Computed values

Q: What does HSE06+D3(BJ) give for a sheet of TiVSn2S8 (#10) (number of layers: 2)?
A: The magnetic moment is 0.08 μB per atom.

Task: estimate the PBEsol+D3(BJ) result for a neutral carbon-on-silicon antisite defect (C_Si) (next to 3 C) in Si3C (#164) (in the silicon-rich limit, using a cell of 32 atoms) (remark: doubtful: it includes the strain energy of another functional's geometry).
Answer: formation energy 3.77 eV

Q: What does HSE give for Sn substituting for In (next to 3 As and 1 P) in In2Ga3PAs4 (Cm) (1 in 6) (remark: doubtful: it includes the strain energy of another functional's geometry)?
A: The substitution energy is 1.51 eV.

Q: What does GGA-PBEsol give for Ta2SbO7F (Cmmm)?
A: The hole mass (harmonic mean over directions) is 2.173 m_e.

Task: estimate the HSE result for a neutral vacancy on the silicon sublattice (V_Si) (site 3 of 6) in Si8C7Ge (#25) (supercell of 64 atoms).
Answer: density of states within about 0.4 eV of the Fermi level 0.122 states/eV per atom

Task: estimate the AM05 result for Ga5AlP2As4 (#8).
Answer: electron effective mass 0.08 electron masses

Task: estimate the r²SCAN result for Rb2LiCoCl6 (#164).
Answer: volume 24.7 Å³ per atom

Q: What does r²SCAN give for In2PbMnCl6 (#148)?
A: The largest spin moment on one atom is 4.505 μB.